DFT results

## α-quartz SiO2 [P3221], interstitial Cu, charge +2, spin 1/2, about C1 symmetry, nucleus: Cu with 4 O at 1.89 to 2.26 Å, part of the defect and with the most spin
PBEsol on HSE06 geometries results
remark: not checked against measurements
⁶³Cu quadrupole coupling constant CQ: -51.5 MHz

## the Σ17 (410)[001] symmetric tilt grain boundary in bcc W
r2SCAN + Landauer transport results
remark: this method missed its lab check
AR: 1.10 fΩ m²
mean electron reflectivity: 49.2 %
area-normalized Landauer conductance: 0.4456 ×10¹⁵ S/m²

## underdense amorphous InGaZnO₄ of density 4.75 g/cm³, Ga atom (with a share of the trapped electrons; neighbours O at 1.94, 1.97 and 1.98 Å; nearest metal Zn at 2.55 Å; 1.5 Å from the defect) at an O vacancy (charge 0; the missing O was bonded to 1 Ga and 2 Zn; nearest metals Ga at 1.5 Å, Zn at 1.7 Å, Zn at 2.8 Å, In at 3.1 Å and Ga at 3.6 Å)
HSE06 ΔSCF on r2SCAN geometries results
remark: not checked against measurements; a learned potential made the glass
Ga 2p core-level binding energy shift relative to the Ga average in the defect-free film: -0.14 eV

## SiH₂Cl₂ on clean Si(100)-p(2×2) with buckled dimers, coverage 0.85 per nm², reacted: split into SiH2Cl (on Si) and Cl (on Si), 1 Si-Cl bond opened
HSE06-D3//r2SCAN+rVV10 results
remark: the same calculation in r2SCAN+rVV10 missed its lab check; other products may be lower
reactive adsorption energy E_ads vs. gas-phase adsorbate (more negative = stronger binding): -2.54 eV

## HfO₂ [Pca2₁, orthorhombic], Si substitutional on O (Si(O)), Wyckoff 4a site, coordinated by 3 Hf and 1 O, mean neighbour distance 2.21 Å
G₀W₀@r2SCAN + r2SCAN relaxation energies results
remark: a charge may not be stable; the host's gap may be too narrow; not converged with the cell's size; not checked against measurements
(+/2+) level relative to the valence band maximum: 4.19 eV
(0/+) level relative to the valence band maximum: 4.07 eV

## SiH3OH adsorbed on Si-terminated Mo5Si3(110)
rev-vdW-DF2 results
remark: this method missed its lab check on binding energies
Gibbs adsorption energy within the harmonic approximation at 200 °C and 10 Pa: -0.11 eV
Gibbs adsorption energy within the harmonic approximation at 300 °C and 10 Pa: 0.14 eV
Gibbs adsorption energy within the harmonic approximation at 400 °C and 10 Pa: 0.40 eV

## reaction RuF* → Ru* + F* on Ru(0001) precovered with 7.9 SiF per nm², 1.02 nm² surface supercell
harmonic transition-state theory on RPBE//rev-vdW-DF2 results
remark: the layer has a lower arrangement that the search missed; the barrier may be too high, as the path starts above the reactants' lowest state; counts from the reactant's rearranged layer; the top may be too high, as its layer is in a higher form than the reactant's; the search may have missed a lower arrangement of the layer; a lower path, on which other bonds change too, may exist
log10(k_rev/s⁻¹) at 300 °C, per site at unit coverages: -4.3

## Mo(110) (clean surface), reaction MoCl5 → MoCl4* + Cl* at a full inhibitor layer of p-toluidine (bound by toluidine → C7H8N* + ½ H2; 2.0 per nm²), less one molecule per cell,, 1.54 nm² surface unit cell
optB88-vdW//r2SCAN+rVV10 results
remark: not checked against measurements; other bonds change too
ΔEr for forming the adsorbed products from the non-interacting reactants: -7.24 eV